First-principles data

HSE06 hybrid DFT gives TiPN3 (space group Amm2) a calculated electronic band gap of 1.73 eV.
r2SCAN meta-GGA gives Mn4Co3 (space group R-3) a D(E_F) of 0.56 per eV per atom.
r2SCAN+rVV10 gives Cs2AgGdBr6 (space group Fm-3m) an electron DOS mass m_de of 27 m0, a N_C (300 K) of 3.4e+21 per cm³, a separation between the lowest conduction band and the next one of the same spin of 0.04 eV, an energy offset to the CBM of the other spin channel of 0.89 eV, a m_h of 0.79 m0 and a valence-band density-of-states effective mass of 4.6 m0.
r2SCAN meta-GGA predicts that BiIn2WO8 (space group Cmmm) has an unscreened plasma frequency of 2.87 eV, an rms band velocity at the Fermi level of 5.84 ×10⁵ m/s, a bulk resistivity × electron mean free path of 35.8 ×10⁻¹⁶ Ω m², a minimum plasma energy ħω_p of 0.09 eV, a maximum plasma frequency of 3.57 eV and a ρλ product along the best axis of 22.4 ×10⁻¹⁶ Ω m².
r2SCAN shifted to the HSE06 gap predicts that K4P4O12·2H2O (space group P-1) has a refractive index for 589 nm light polarised at an angle of 26° to the a-axis of 1.50, a refractive index at 589 nm for light polarized at 22° to b of 1.50 and a refractive index n for 589 nm light polarised at 11° to the c axis of 1.51.
r2SCAN meta-GGA gives Co2Pt (space group I41/amd) a calculated electronic band gap of 0.00 eV.
r2SCAN meta-GGA gives Ba3Sr7Ca2 (space group P2/m) an E_form of 0.05 eV atom⁻¹.
r2SCAN+rVV10 predicts that Rb3BiCl6 (space group P21/c) has a principal EFG component V_zz at the Bi site of -3.07 ×10²¹ V/m², a (V_xx − V_yy)/V_zz at the Bi site of 0.86, an absolute value of the nuclear quadrupole coupling constant of bismuth of 31.3 MHz and a highest Bi NQR frequency of 4.89 MHz.